| Formula | Symmetry | Case | Functional | Remark | Result |
|---|---|---|---|---|---|
| α-cristobalite SiO2(101) with 4.9 single silanols per nm² | - | O atom (in C9H17N2O3Zr; bonded to 2 O) of the adsorbed product of the step O-Zr(C5H5)(NMe2)2* + O3 → O-Zr(NMe2)2(C5H5O3)* (earlier: ZrCp(NMe2)3 binds at O-H and loses NMe2 as HNMe2), coverage 0.61 per nm² | HSE06 ΔSCF on r²SCAN+rVV10 geometries | not checked against measurements; the product may have lower forms; less sure, as electrons probably drifted into a level that the hole pulls down | core-level O 1s binding-energy shift (relative to O bonded to 2 O in gaseous O3) -7.01 eV |
| zincblende indium monophosphide | - | complex of O substituting for P and Si substituting for In, charge +2, atom: O with 1 Si at 1.63 Å and 1 In at 2.26 Å, part of the defect | r²SCAN ΔSCF | such values missed their lab check; one k-point can split like atoms by about 0.3 eV | core-level O 1s binding-energy shift (relative to O on P's site at charge +1) 0.21 eV; initial-state part of the O 1s shift (relative to O on P's site at charge +1) -0.68 eV; final-state (screening) part of the O 1s shift (relative to O on P's site at charge +1) 0.89 eV |
| hydroxylated monoclinic ZrO2(001), with 7.5 bridging OH per nm² | - | O atom (in C5H7O2; bonded to C; accepting 2 H bonds from O) of reacted acetylacetone (enol) (split into C5H7O2 (on Zr) and H (on O)), coverage 0.93 per nm² | r²SCAN ΔSCF on r²SCAN+rVV10 geometries | not checked against measurements; other products may be lower | core-level O 1s binding-energy shift (relative to O bonded to C in gaseous Hacac) -1.16 eV; initial-state part of the O 1s shift (relative to O bonded to C in gaseous Hacac) 0.12 eV; final-state (screening) part of the O 1s shift (relative to O bonded to C in gaseous Hacac) -1.28 eV |
| SiO2 on Si(001) | - | O atom (bonded to 2 Si at 1.64 to 1.66 Å with an angle of 154°; 2.2 Å from the defect's centre; 0.5 Å into the amorphous SiO2 from the interface) at a regular Si-Si bond with added F (charge -1; 0.3 Å into the amorphous SiO2 from the interface) in a stack | HSE06 ΔSCF | atoms' shifts narrowly missed their lab check; one small model of the interface; the passivant doesn't stay bonded at the defect | core-level O 1s binding-energy shift (relative to the mean line inside the amorphous SiO2 without the defect) -1.50 eV |
| HfO2 on InGa3Zn2O8 (both amorphous) | - | O atom (bonded to 3 Hf at 2.10 to 2.12 Å; 1.7 Å into the amorphous HfO2 from the interface) in a stack | PBEsol ΔSCF on HSE06 geometries | atoms' shifts narrowly missed their lab check; one small model of the interface | core-level O 1s binding-energy shift (relative to the mean line inside the amorphous HfO2) 0.33 eV; initial-state part of the O 1s shift (relative to the mean line inside the amorphous HfO2) 0.35 eV; final-state (screening) part of the O 1s shift (relative to the mean line inside the amorphous HfO2) -0.02 eV |
| amorphous ternary oxide containing indium and gallium in a mole ratio of 1 to 2 | - | O atom (neighbours Ga at 1.85 Å (which has 5 O), Ga at 1.91 Å (3 O), In at 2.12 Å (6 O); 2.61 Å from the defect) at an O vacancy holding one H (charge -1; as H on metal; the missing O was bonded to 2 Ga; nearest metals Ga at 1.4 Å, Ga at 1.7 Å, Ga at 2.6 Å, In at 2.9 Å and In at 3.5 Å) | r²SCAN ΔSCF | not checked against measurements; a learned potential made the glass; metals trap two of the electrons, and in HSE06 such forms are almost never as stable as charge +1; without the cell's charged background, about 0.2 eV higher per unit of positive charge | core-level O 1s binding-energy shift (relative to its element's mean in the defect-free film) -0.46 eV |
| HfO2/SiO2 on Si0.75Ge0.25(001) strained to Si | - | O atom (bonded to 1 Si at 1.62 Å and 1 Al at 1.70 Å with an angle of 139°; bonded to the added Al; at the Si0.75Ge0.25/SiO2 interface at the channel's upper face) at a Si dangling bond (backed by one Ge, one O and one Si) with Al in place of the Si (charge 0; 0.7 Å into the Si0.75Ge0.25 from the Si0.75Ge0.25/SiO2 interface at the channel's upper face) in a stack | HSE06 ΔSCF | atoms' shifts narrowly missed their lab check; one small model of the interface; the alloy is an ordered stand-in | core-level O 1s binding-energy shift (relative to the mean line inside the amorphous SiO2 on the channel's upper face without the defect) -1.67 eV |
| amorphous indium gallium zinc oxide with an atomic ratio of In:Ga:Zn = 4:2:3 | - | O atom (neighbours Ga at 1.93 Å (which has 3 O), Zn at 2.06 Å (5 O), In at 2.11 Å (6 O), In at 2.30 Å (6 O); 3.07 Å from the defect) at an O vacancy (charge 0; the missing O was bonded to 1 In, 1 Ga and 1 Zn; nearest metals Ga at 1.7 Å, Zn at 1.9 Å, In at 2.4 Å, Zn at 3.0 Å and Zn at 3.5 Å) | LAK ΔSCF on r²SCAN geometries | not checked against measurements; a learned potential made the glass | core-level O 1s binding-energy shift (relative to its element's mean in the defect-free film) -0.32 eV |
| Al0.25Ga0.75N(0001) with an overlayer of Al2O3 | - | O atom (bonded to 3 Al at 1.84 to 1.86 Å; 2.7 Å from the defect's centre; 5.0 Å into the amorphous Al2O3 from the interface at the Ga face (0001) of Al0.25Ga0.75N) at an O vacancy (charge +2; 3.6 Å into the amorphous Al2O3 from the interface at the Ga face (0001) of Al0.25Ga0.75N) in a stack | r²SCAN ΔSCF on HSE06 geometries | atoms' shifts narrowly missed their lab check; one small model of the interface; the glass has partly ordered; includes a wider rearrangement of the stack | core-level O 1s binding-energy shift (relative to the same atom without the defect) 1.32 eV |
| amorphous In-Ga-Zn oxide (In:Ga:Zn = 2:3:1) | - | O atom (neighbours Ga at 1.81 Å (which has 4 O), In at 2.11 Å (6 O), In at 2.15 Å (5 O)), defect-free, quenched sample 8 | r²SCAN ΔSCF | not checked against measurements; a learned potential made the glass | core-level O 1s binding-energy shift (relative to its element's mean in the defect-free film) 0.11 eV |
| pristine tungsten (110) substrate | - | O atom (bonded to O, and to W of the surface) of intact adsorbed O2, θ = 0.88 nm⁻² | RPBE ΔSCF on r²SCAN+rVV10 geometries | not checked against measurements; at best metastable, as a reacted form is lower | core-level O 1s binding-energy shift (relative to O bonded to 2 H in gaseous H2O, after adding the adsorbate-free surface's work function) -2.67 eV |
| clean hexagonal 4H-SiC(11-20) | - | O atom (bonded to C, and to Si of the surface) of intact adsorbed acetic acid, θ = 0.93 nm⁻² | PBEsol ΔSCF on r²SCAN+rVV10 geometries | not checked against measurements; at best metastable, as a reacted form is lower | core-level O 1s binding-energy shift (relative to O bonded to C in gaseous AcOH) -1.35 eV |
| Ga2O3 with an amorphous structure | - | O atom (of a hydroxyl; neighbours Ga at 1.85 Å (which has 4 O), Ga at 1.93 Å (5 O); H at 1.021 Å; 1.02 Å from the defect) at interstitial H (charge +1; as a hydroxyl; nearest metals Ga at 2.3 Å, Ga at 2.3 Å, Ga at 2.5 Å, Ga at 2.5 Å and Ga at 3.1 Å) | HSE06 ΔSCF on r²SCAN geometries | a learned potential made the glass; without the cell's charged background, about 0.2 eV higher per unit of positive charge | core-level O 1s binding-energy shift (relative to its element's mean in the defect-free film) 0.77 eV |
| SiO2 on Si0.75Ge0.25(110) strained to Si | - | O atom (bonded to 1 H at 0.97 Å and 2 Si at 1.74 to 1.87 Å; bonded to the added H; 1.0 Å into the amorphous SiO2 from the interface) at interstitial H (charge +1; 1.2 Å into the amorphous SiO2 from the interface) in a stack | PBEsol ΔSCF on HSE06 geometries | atoms' shifts narrowly missed their lab check; one small model of the interface | core-level O 1s binding-energy shift (relative to the same atom without the defect) 3.05 eV; initial-state part of the O 1s shift (relative to the same atom without the defect) 2.88 eV; final-state (screening) part of the O 1s shift (relative to the same atom without the defect) 0.17 eV |
| amorphous ternary oxide containing indium and zinc in a mole ratio of 1 to 3 | - | O atom (neighbours Zn at 1.92 Å (which has 4 O), Zn at 1.94 Å (4 O), In at 2.08 Å (5 O), Zn at 2.08 Å (4 O); 2.96 Å from the defect) at an O vacancy holding one H (charge +1; as H on metal; the missing O was bonded to 1 In and 3 Zn; nearest metals Zn at 1.8 Å, In at 2.1 Å, Zn at 2.5 Å, Zn at 2.6 Å and Zn at 2.9 Å) | r²SCAN ΔSCF | not checked against measurements; a learned potential made the glass; without the cell's charged background, about 0.2 eV higher per unit of positive charge | core-level O 1s binding-energy shift (relative to its element's mean in the defect-free film) 0.51 eV |
| HfO2 on In2O3 (both amorphous) | - | O atom (bonded to 1 H at 0.97 Å and 3 In at 2.11 to 2.35 Å; bonded to the added H; 2.3 Å into the amorphous In2O3 from the interface) at an O vacancy with added NH (charge +5; spin moment 1 μB; 1.3 Å into the amorphous In2O3 from the interface) in a stack | PBEsol ΔSCF on HSE06 geometries | atoms' shifts narrowly missed their lab check; one small model of the interface; the mean of any spin-split line; includes a wider rearrangement of the stack; atoms move off their sites; the passivant doesn't stay bonded at the defect | core-level O 1s binding-energy shift (relative to the same atom without the defect) 2.19 eV |
| SiO2 on the (001) surface of relaxed Si0.25Ge0.75 | - | O atom (bonded to 2 Si at 1.62 to 1.68 Å with an angle of 161°; 3.4 Å from the defect's centre; 1.8 Å into the amorphous SiO2 from the interface) at a Ge dangling bond (backed by two Ge and one Si) (charge -1; 0.1 Å into the Si0.25Ge0.75 from the interface) in a stack | r²SCAN ΔSCF on HSE06 geometries | atoms' shifts narrowly missed their lab check; one small model of the interface; the alloy is an ordered stand-in | core-level O 1s binding-energy shift (relative to the same atom without the defect) -0.72 eV |
| aminated m-HfO2(001) with 3.8 bridging NH2/nm² and 3.8 bridging OH/nm² | - | O atom (bonded to C, and to Hf of the surface; accepting an H bond from O) of intact adsorbed acetylacetone (enol), θ = 0.95 nm⁻² | PBEsol ΔSCF on r²SCAN+rVV10 geometries | not checked against measurements; the surface is metastable, as it has a lower form; at best metastable, as a reacted form is lower | core-level O 1s binding-energy shift (relative to O bonded to C in gaseous Hacac) -0.46 eV |
| Ir(111)-(2×2) with 0.25 ML of O in fcc sites | - | O atom (bonded to C and Ti, and to Ir of the surface; one of 3 alike) of intact adsorbed Ti(OMe)4, θ = 0.98 nm⁻² | RPBE ΔSCF on r²SCAN+rVV10 geometries | not checked against measurements; a bond of the surface opens | core-level O 1s binding-energy shift (relative to O bonded to C and Ti in gaseous Ti(OMe)4, after adding the adsorbate-free surface's work function) -0.47 eV |
| amorphous indium gallium zinc oxide with an atomic ratio of In:Ga:Zn = 3:1:1 | - | O atom (neighbours Zn at 1.89 Å (which has 4 O), In at 2.09 Å (5 O), In at 2.12 Å (5 O); 2.6 Å from the defect) at interstitial H (charge -1; as H on metal; nearest metals In at 1.9 Å, In at 2.0 Å, Zn at 2.7 Å, Ga at 2.9 Å and In at 3.4 Å) | HSE06 ΔSCF on r²SCAN geometries | not checked against measurements; a learned potential made the glass; usually not the lowest form at this charge; without the cell's charged background, about 0.2 eV higher per unit of positive charge | core-level O 1s binding-energy shift (relative to its element's mean in the defect-free film) -1.21 eV |
| HfO2 on SiO2 (both amorphous) | - | O atom (bonded to 3 Hf at 2.06 to 2.11 Å; 3.9 Å from the defect's centre; 2.1 Å into the amorphous HfO2 from the interface) at interstitial H (charge +1; 5.8 Å into the amorphous HfO2 from the interface) in a stack | PBEsol ΔSCF on HSE06 geometries | atoms' shifts narrowly missed their lab check; one small model of the interface | core-level O 1s binding-energy shift (relative to the same atom without the defect) 0.00 eV; initial-state part of the O 1s shift (relative to the same atom without the defect) 0.03 eV; final-state (screening) part of the O 1s shift (relative to the same atom without the defect) -0.03 eV |
| ZrO2 on Al2O3 (both amorphous) | - | O atom (bonded to 3 Zr at 2.03 to 2.27 Å; 1.7 Å from the defect's centre; 2.6 Å into the amorphous ZrO2 from the interface) at an O vacancy (charge 0; 4.1 Å into the amorphous ZrO2 from the interface) in a stack | HSE06 ΔSCF | atoms' shifts narrowly missed their lab check; one small model of the interface; includes a wider rearrangement of the stack | core-level O 1s binding-energy shift (relative to the same atom without the defect) -0.04 eV |
| amorphous HfO2/monolayer WS2 stack | - | O atom (bonded to 3 Hf at 2.09 to 2.18 Å; 1.1 Å from the defect's centre; 1.9 Å into the amorphous HfO2 from the interface) at an O vacancy (charge +2; 1.1 Å into the amorphous HfO2 from the interface) in a stack | r²SCAN ΔSCF on HSE06+D3(BJ) geometries | atoms' shifts narrowly missed their lab check; one small model of the interface; atoms move off their sites; the defect has rebonded away from its first site | core-level O 1s binding-energy shift (relative to the mean line inside the amorphous HfO2 without the defect) 0.44 eV |
| orthorhombic Hf0.5Zr0.5O2(100) on amorphous SiO2 | - | O atom (bonded to 2 Hf at 2.14 to 2.30 Å and 2 Zr at 2.21 to 2.33 Å; 4.6 Å from the defect's centre; 2.3 Å into the orthorhombic Hf0.5Zr0.5O2 from the interface) at an O vacancy (charge 0; 1.9 Å into the amorphous SiO2 from the interface) in a stack | PBEsol ΔSCF on HSE06 geometries | atoms' shifts narrowly missed their lab check; one small model of the interface; the alloy is an ordered stand-in | core-level O 1s binding-energy shift (relative to the mean line inside the orthorhombic Hf0.5Zr0.5O2 without the defect) 0.08 eV; initial-state part of the O 1s shift (relative to the mean line inside the orthorhombic Hf0.5Zr0.5O2 without the defect) 0.10 eV; final-state (screening) part of the O 1s shift (relative to the mean line inside the orthorhombic Hf0.5Zr0.5O2 without the defect) -0.02 eV |
| amorphous ternary oxide containing indium and gallium in a mole ratio of 1 to 5 | - | O atom (neighbours Ga at 1.85 Å (which has 4 O), Ga at 1.88 Å (4 O), Ga at 1.97 Å (4 O); 2.48 Å from the defect) at an O vacancy (charge +2; the missing O was bonded to 4 Ga; nearest metals Ga at 2.1 Å, Ga at 2.3 Å, Ga at 2.4 Å, Ga at 2.7 Å and Ga at 3.1 Å) | LAK ΔSCF on r²SCAN geometries | not checked against measurements; a learned potential made the glass; includes a lasting rearrangement of the glass; without the cell's charged background, about 0.2 eV higher per unit of positive charge | core-level O 1s binding-energy shift (relative to its element's mean in the defect-free film) 0.82 eV |
| α-quartz GeO2 | P3121 | F on O's site next to Hf on Ge's site, charge +1, atom: O with 1 Ge at 1.74 Å and 1 Hf at 1.89 Å, 1.9 Å from the defect | r²SCAN ΔSCF | such values missed their lab check | core-level O 1s binding-energy shift (relative to the perfect crystal) 0.00 eV; initial-state part of the O 1s shift (relative to the perfect crystal) 0.13 eV; final-state (screening) part of the O 1s shift (relative to the perfect crystal) -0.13 eV |
| bare Cu(100) | - | O atom (in C5MoO5; bonded to C; one of 5 alike) of reacted Mo(CO)6 (split into C5MoO5 (on Cu) and CO (on Cu)), coverage 0.99 per nm² | PBEsol ΔSCF on r²SCAN+rVV10 geometries | not checked against measurements; other products may be lower | core-level O 1s binding-energy shift (relative to O bonded to C in gaseous hexacarbonylmolybdenum, after adding the adsorbate-free surface's work function) -2.97 eV |
| 4H-SiC substrate with its polar faces covered by nitrided SiO2 | - | O atom (bonded to 1 H at 0.97 Å and 2 Si at 1.77 to 1.80 Å; bonded to the added H; 0.9 Å into the amorphous SiO2 from the interface at the Si face (0001) of 4H-SiC) at interstitial H (charge +1; 1.4 Å into the amorphous SiO2 from the interface at the Si face (0001) of 4H-SiC) in a stack | r²SCAN ΔSCF on HSE06 geometries | atoms' shifts narrowly missed their lab check; one small model of the interface | core-level O 1s binding-energy shift (relative to the mean line inside the amorphous SiO2 without the defect) 2.77 eV |
| amorphous ternary oxide containing indium and zinc in a mole ratio of 1 to 5 | - | O atom (neighbours Zn at 2.07 Å (which has 4 O), In at 2.11 Å (4 O), In at 2.12 Å (4 O), Zn at 2.23 Å (4 O); 2.32 Å from the defect) at an O vacancy (charge +2; the missing O was bonded to 3 In and 1 Zn; nearest metals In at 2.3 Å, In at 2.4 Å, In at 2.7 Å, Zn at 2.8 Å and Zn at 3.2 Å) | LAK ΔSCF on r²SCAN geometries | not checked against measurements; a learned potential made the glass; without the cell's charged background, about 0.2 eV higher per unit of positive charge | core-level O 1s binding-energy shift (relative to its element's mean in the defect-free film) 0.66 eV |
| amorphous Ga-Zn oxide (Ga:Zn = 1:1) | - | O atom (neighbours Ga at 1.87 Å (which has 4 O), Ga at 1.90 Å (3 O), Zn at 2.05 Å (4 O); 2.06 Å from the defect) at an O vacancy (charge 0; the missing O was bonded to 2 Ga and 1 Zn; nearest metals Ga at 1.4 Å, Zn at 1.9 Å, Ga at 2.0 Å, Ga at 3.3 Å and Ga at 3.4 Å) | LAK ΔSCF on r²SCAN geometries | not checked against measurements; a learned potential made the glass | core-level O 1s binding-energy shift (relative to its element's mean in the defect-free film) -0.48 eV |
| amorphous ternary oxide containing indium and gallium in a mole ratio of 1 to 1 | - | O atom (of a hydroxyl; neighbours Ga at 1.92 Å (which has 4 O), Ga at 1.98 Å (4 O); H at 0.977 Å; 0.98 Å from the defect) at interstitial H (charge +1; as a hydroxyl; nearest metals Ga at 2.4 Å, Ga at 2.5 Å, Ga at 2.5 Å, Ga at 2.6 Å and In at 3.2 Å) | HSE06 ΔSCF on r²SCAN geometries | a learned potential made the glass; without the cell's charged background, about 0.2 eV higher per unit of positive charge | core-level O 1s binding-energy shift (relative to its element's mean in the defect-free film) 1.87 eV |
| amorphous indium gallium zinc oxide with an atomic ratio of In:Ga:Zn = 5:1:3 | - | O atom (neighbours Zn at 2.02 Å (which has 4 O), In at 2.04 Å (4 O), Zn at 2.13 Å (4 O), In at 2.23 Å (6 O); 2.51 Å from the defect) at an O vacancy (charge +2; the missing O was bonded to 2 In and 2 Zn; nearest metals In at 2.1 Å, Zn at 2.2 Å, In at 2.6 Å, Zn at 2.8 Å and In at 3.4 Å) | r²SCAN ΔSCF | not checked against measurements; a learned potential made the glass; without the cell's charged background, about 0.2 eV higher per unit of positive charge | core-level O 1s binding-energy shift (relative to its element's mean in the defect-free film) 0.68 eV |